monolayer GeSe (SnS type), uniaxial strain ε = +4% (zigzag), other in-plane axis fixed, optimized from a polar initial guess by DFT (LDA) (remark: not checked against measurements; another form is lower than the polar one) => σ_armchair (2D, tension positive) 0.87 N/m, 2D stress σ along the zigzag direction (σ > 0 for tension) 2.19 N/m
monolayer SnTe (SnS type), +4% armchair strain, transverse lattice parameter fixed, optimized from a polar starting geometry by DFT (r2SCAN) (remark: not checked against measurements) => σ_armchair (2D, tension positive) 0.52 N/m, 2D stress σ along the zigzag direction (σ > 0 for tension) 0.55 N/m
monolayer GeS (SnS type), ε_xx = ε_yy = +2%, geometry optimized from a polar structure by DFT (r2SCAN) (remark: not checked against measurements) => σ_armchair (2D, tension positive) 0.57 N/m, 2D stress σ along the zigzag direction (σ > 0 for tension) 1.23 N/m
single-layer SnS sheet with the SnS-type lattice, +4% armchair strain, transverse lattice parameter fixed, optimized from a polar starting geometry by DFT (r2SCAN) (remark: not checked against measurements) => σ_armchair (2D, tension positive) 0.46 N/m, 2D stress σ along the zigzag direction (σ > 0 for tension) 0.59 N/m
an SnS-type monolayer of SnSe, at +4% strain along the zigzag axis with the other axis held, relaxed from a polar start by DFT-PBEsol (remark: not checked against measurements; the polar form is unstable; another form is lower than the polar one) => σ_armchair (2D, tension positive) 0.83 N/m, 2D stress σ along the zigzag direction (σ > 0 for tension) 1.81 N/m